Computed values

r2SCAN+U gives FePdF6 (R-3) a C15 of -4.9 GPa.